Calculated properties

crystal & space group & system & experiment & functional & result \\
\hline
monoclinic HfZrSeO$_5$ & Pm & -1% uniaxial strain along [010] & - & rev-vdW-DF2 & electron effective mass 0.54 m_0 \\
B2 CoFe & Pm-3m & +1.6% uniaxial strain along [001] & unstrained CoFe (phase not stated): band gap = 0 eV (metallic, no gap) & hybrid DFT (HSE06) & calculated electronic band gap 0.0 eV \\